Computed values

Formula, Symmetry, System, Theory, Remark, Result, lab value
alpha-AgGaO2, R-3m, -, r2SCAN, -, ΔHf -1.4 eV per atom, -
Pd(NO3)2, No. 14, -, r²SCAN+rVV10, -, modulus of elasticity in shear 15 GPa; Young's modulus E 39 GPa, -
DyAg16Ga8Al7Te32, I-4, -, r²SCAN+rVV10, 4f levels left out, calculated band gap Eg 1.2 eV, -
GaTi4N3, No. 194, (10-10)-oriented surface, PBEsol, -, work function 3.5 eV, -
ZnGa, Cmcm, -, r2SCAN, -, mean atomic volume 16 Å³/atom, -
tetragonal ZrO2, -, point defect Mg_i, "the study of a defect (r²SCAN, against HSE06's band edges, with one trapped carrier's self-interaction removed)", -, mid-gap defect formation energy in the most favourable chemical-potential limit 0.10 eV; interstitial formation energy at mid-gap (elemental reference) -0.51 eV, -
Sc3SbTe2, Immm, interstitial C, r²SCAN+rVV10, -, interstitial carbon binding energy -1.50 eV; ΔV_rel(C_i) 17.5 Å^3; change in total magnetic moment of the cell on adding one C atom 0.00 Bohr magnetons, -
C49-TiSi2, -, (131)-oriented surface, r2SCAN, "on (131), next to Si and Ti", r2SCAN energy of CH4 fragments coadsorbed on neighboring sites 0.04 eV, -
Hf2Ni12P7, No. 174, -, r2SCAN, -, bulk modulus B 210 GPa, -
Gd2Al3Si4, No. 64, (101)-oriented surface, RPBE, -, DFT (RPBE) adsorption energy for H* -0.36 eV, -
Ni5Ge3, No. 15, "(131)-oriented surface, non-spin-polarized", r2SCAN, -, work function 4.9 eV, -
Ba15Zr12Ti4SnO48, No. 160, -, r²SCANh, -, mean atomic volume 14 Å³/atom, -
lithium niobate-type MgGeO3, -, -, "G₀W₀@r²SCAN, before the exciton", -, "calculated QP gap Eg (G₀W₀, no e–h interaction) 5.49 eV", -
chalcopyrite BeSiP2, -, -, r2SCAN, -, ρ_calc 2.46 g/cm^3; E_hull (compound itself excluded from the hull) -153 meV/atom; E_coh per atom 4.27 eV per atom, -
Rh2SnAs, Pmn21, (120) surface, r2SCAN, -, specific surface energy 1.4 J m⁻², -
Sc2Mg2Ni, No. 139, -, r2SCAN, -, magnetic moment 0.0 Bohr magnetons per atom, -
Mg3Cd8Zn4SnTe16, No. 82, -, HSEsol, -, calculated band gap Eg 0.8 eV, -
AgAlGeSe4, No. 82, -, DD-RSH-CAM with spin-orbit coupling, -, calculated band gap Eg 2.8 eV, AgAlGeSe4 (phase not stated): optical gap = 2.02 eV (298 K)
Sc3PN, Cmcm, (130) surface, r²SCAN+rVV10, -, work function 3.2 eV, -
ScNi2Ge, No. 225, -, r2SCAN, -, ρ_calc 7.33 g/cm^3; E_hull (compound itself excluded from the hull) 119 meV/atom; E_coh per atom 4.85 eV per atom; DOS at the Fermi level 0.54 per eV per atom, -
NiPdO2, No. 166, (01-12)-oriented surface, r2SCAN, -, specific surface energy 0.9 J m⁻², -
CaCo2As2, No. 139, -, r2SCAN, -, ρ_calc 6.31 g/cm^3; E_hull (compound itself excluded from the hull) 1 meV/atom; E_coh per atom 4.05 eV per atom; DOS at the Fermi level 0.43 per eV per atom, -
Ca3Al2O6, I4/mmm, -, r2SCAN, -, STH level depth 0.93 eV; self-trapped hole (STH) binding energy 0.21 eV, -
Ti4N3, No. 166, point defect H_i, r2SCAN, -, interstitial hydrogen binding energy 0.91 eV; ΔV_rel(H_i) 1.5 Å^3; change in total magnetic moment of the cell on adding one H atom 0.00 Bohr magnetons, -